When Cs2PtCl4IBr (space group I4mm) is calculated with r2SCAN, the calculated minimum direct band gap is 1.570 eV.